Simulation summary

| crystal | system | method | remark | ZPL energy for hole capture by the +1 charge state [eV] | relaxation energy for hole capture in charge state +1 [eV] | mean phonon energy of the q → q + 1 hole-capture transition with q = +1 [meV] | lower bound to the Huang-Rhys S factor for hole capture at a centre in charge state +1 | ΔE_b (classical, nonradiative hole capture, q = +1) [eV] | emission maximum assuming radiative hole capture by a center of charge +1 [eV] |
|---|---|---|---|---|---|---|---|---|---|
| 4H-carborundum | Mn on the C site, at the 2a Wyckoff position with 4 Si nearest neighbours, average distance 1.89 Å | DD-RSH-CAM | this method missed its lab check on levels | 1.92 | 0.56 | 55 | 10.2 | 0.84 | 1.37 |